| Compound | Space group | Case | Theory | Remark | Energy of formation [eV] |
|---|---|---|---|---|---|
| Au-In-Sn compound AuInSn | P63mc | neutral V(Au), 24-atom simulation cell, with respect to the elemental phases | TM | doubtful: it includes the strain energy of another functional's geometry | 0.74 |
| 6R-CaSi2 | R-3m | neutral V(Si) (site 1 of 2), silicon-rich, 24 atoms/cell | DFT (PBEsol) | - | 0.78 |
| Sn5Si7 | Pmm2 | neutral Si vacancy (site 4 of 7), 24-atom cell, Sn-rich | DFT (LDA) | - | 2.50 |
| titanium niobium nitride TiNbN2 | P2/m | neutral V(Ti) (site 1 of 2), 24-atom simulation cell, with respect to the elemental phases | DFT (PBEsol) | - | 2.72 |
| titanium indium nitride Ti2In2N | R-3m | neutral O(i), 35-atom simulation cell, with respect to the elemental phases | DFT (r2SCAN) | - | -2.79 |
| Ba3Co4Ge4 | I-43m | neutral Co interstitial, 33-atom cell, from the pure elements | DFT (r2SCAN) | doubtful: a missing or small moment may come from starting with too little spin, or none | 2.79 |
| tantalum molybdenum sulfide TaMo2S6 | - | neutral V(S) (next to 2 Mo and 1 Ta) in a sheet, 27-atom simulation cell, with respect to the elemental phases | DFT (r2SCAN) | - | 2.92 |
| Sn2Ge3Se2Te3 | R3m | neutral Ge vacancy (site 3 of 3), 40-atom cell, from the pure elements | DFT (r2SCAN) | - | -0.17 |
| Zr-V-Al compound Zr2V3Al | R-3m | neutral vanadium-on-Al antisite defect, 24-atom simulation cell, with respect to the elemental phases | PBEsol+SOC | - | 0.58 |
| W2MoN3 | P1 | neutral Mo vacancy, 36-atom cell, from the pure elements | DFT (r2SCAN) | - | -2.29 |
| MoCoNi2Si5 | I-4m2 | neutral Ni-on-Co antisite, 45-atom cell, from the pure elements | SevenNet-0 (machine-learned potential) | - | 0.22 |
| BaAg2BSe4 | I-42m | neutral Ag vacancy, 32-atom cell, from the pure elements | PET-OMAD-S (machine-learned potential) | - | 0.63 |